PbSrSSe [P4/mmm]; r2SCAN0; volume: 28.4 Å³/atom
La6As2SbBi3 [C2/m]; PET-MAD-S 1.6 (machine-learned potential); shear modulus (Hill average): 30.03 GPa; Young's modulus (Hill average): 74.30 GPa; Poisson's ratio (Hill average): 0.237; longitudinal speed of sound in a polycrystal: 3.508 km/s; transverse speed of sound in a polycrystal: 2.059 km/s; elastic Debye temperature: 210.1 K
Ca2IrCuN2 [Pmmm]; MACE-MPA-0 (machine-learned potential) (remark: without LO-TO splitting); highest zone-center phonon frequency: 672 cm-1
Ru$_{2}$Ti$_{2}$CN [Imm2]; DFT (PBEsol); longitudinal speed of sound in a polycrystal: 6.728 km/s; transverse speed of sound in a polycrystal: 3.582 km/s; elastic Debye temperature: 526.3 K
TlZnCsF$_{4}$ [I4mm]; evGW0@r2SCAN; theoretical band gap: 7.19 eV
ordered Sn$_{0.125}$Ge$_{0.75}$Si$_{0.125}$ [I$\bar{4}$], +3% isotropic strain within the (001) plane; DFT-LDA; energy relative to the unstrained cell: 14.85 meV/atom; mean in-plane stress, positive in tension: 3.332 GPa
Pb3SiO6 [R-3]; AM05; formation energy: -1.35 eV/atom
MgCa$_{2}$S$_{3}$ [Cc]; DFT (r2SCAN); lowest optical phonon at the zone centre (negative if imaginary): 53.62 cm⁻¹; mean electronic relative permittivity: 3.557; long-wavelength refractive index (mean over directions): 1.886
Pd$_{3}$Ta [Fmmm]; hybrid DFT (HSE06); theoretical band gap: 0.00 eV
wurtzite AlP [P63mc], +0.8% biaxial strain in the (0001) plane; hybrid DFT (HSE06); theoretical band gap: 2.67 eV; vs measured: unstrained AlP (zincblende, F-43m): band gap 2.43 eV (300 K, indirect)
RuCa$_{2}$H$_{6}$ [Fm$\bar{3}$m]; optB88-vdW; mean electron effective mass: 0.71 m_e
B$_{3}$PAsSb [P3m1], under 2 GPa; DFT (PBEsol); lowest optical phonon at the zone centre (negative if imaginary): 101.1 cm⁻¹; mean lattice thermal conductivity at 300 K: 205.5 W/(m K); lattice thermal conductivity across the c axis at 300 K: 252.1 W/(m K); lattice thermal conductivity along the c axis at 300 K: 112.3 W/(m K); mean lattice thermal conductivity at 300 K with a single isotope of each element: 239.2 W/(m K)